{"compound": "the reaction AlCl* → Al* + Cl* on Al-terminated Ni2Al3(10-11)", "method": "rev-vdW-DF2", "remark": "the saddle has no imaginary mode on a rigid slab", "Al-Cl separation at the saddle point for the dissociating bond [Å]": 3.09, "net Bader charge on the adsorbate in the activated complex [e]": -0.63, "change in forward activation energy on including zero-point energy [eV]": -0.02}